Simulation summary

* sublimation Cd2(C7H14NS2)4(s) → Cd2(C7H14NS2)4(g) (C7H14NS2 has SMILES CC(C)N(C(=S)[S-])C(C)C), molecular crystal in the P21/c structure, primitive cell of 2 formula units: rev-vdW-DF2 (remark: this method missed its lab check on differences between like compounds; probably too high, as the crystal has no thermal expansion or disorder) sublimation entropy at 298 K and 1 bar 318 J/(mol K)
* solid Mg(C9H15BN)2 (C9H15BN has SMILES CC1=CB(N(C)C)C=C(C)[CH-]1), molecular crystal in the P21/c structure, primitive cell of 2 formula units: rev-vdW-DF2 (remark: this method missed its lab check on differences between like compounds; probably too high, as the crystal has no thermal expansion or disorder; a very soft mode may overstate the entropy and pressure) sublimation entropy at 298 K and 1 bar 253 J/(mol K)
* solid FeRu2(CO)12, molecular crystal, space group Aea2, 4 formula units per primitive cell: rev-vdW-DF2 (remark: this method missed its lab check on differences between like compounds; probably too high, as the crystal has no thermal expansion or disorder; a very soft mode may overstate the entropy and pressure) sublimation entropy at 298 K and 1 bar 267 J/(mol K)
* solid Lu(C2H12B2N)3(thf) (C2H12B2N has SMILES [BH3-][N+]([BH3-])(C)C), molecular crystal in the P21/c structure, primitive cell of 4 formula units: rev-vdW-DF2 (remark: this method missed its lab check on differences between like compounds; probably too high, as the crystal has no thermal expansion or disorder) sublimation entropy at 298 K and 1 bar 246 J/(mol K)
* the sublimation Ag2(thd)2(PEt3)2(s) → Ag2(thd)2(PEt3)2(g), molecular crystal, space group P-1, 2 formula units per primitive cell: rev-vdW-DF2 (remark: this method missed its lab check on differences between like compounds; probably too high, as the crystal has no thermal expansion or disorder; a very soft mode may overstate the entropy and pressure) sublimation entropy at 298 K and 1 bar 311 J/(mol K)